HSE06 on r2SCAN geometries run on InGaZnO4 with an amorphous structure, O atom (neighbours Ga at 1.82 Å (which has 3 O), Ga at 1.84 Å (4 O), Zn at 1.99 Å (4 O); 3.09 Å from the defect) at an O vacancy (charge +1; the missing O was bonded to 1 In, 1 Ga and 2 Zn; nearest metals Ga at 1.9 Å, Zn at 2.0 Å, In at 2.5 Å, Zn at 2.6 Å and Zn at 3.3 Å) (remark: a learned potential made the glass; it may ionize in a larger cell; this form is never the stable one in HSE06) finished: atomic s spin population ρ_s in the PAW sphere = 0.005 electrons, atomic p spin population (PAW sphere) = 0.032 electrons